compound & symmetry & case & theory & result \\
\hline
cubic elemental rhodium & Fm$\bar{3}$m, cubic & kink site along the close-packed B step edge, with a triangular microfacet, on the (111) face, non-reconstructed (13 15 7) vicinal model, 9.3 Å between kinks, 7.7 Å terraces & PBEsol & reduction in kink energy due to relaxation 24 meV; total coordination deficit per kink relative to the straight step (r$_{cut}$ = 3.20 Å) 1 \\
cubic copper & Fm$\bar{3}$m, cubic & kink in the [011]-oriented step on the (100) surface, non-reconstructed (29 $\bar{5}$ 3) vicinal model, 10.1 Å between kinks, 9.1 Å terraces & PBEsol & reduction in kink energy due to relaxation 27 meV; total coordination deficit per kink relative to the straight step (r$_{cut}$ = 3.03 Å) 1 \\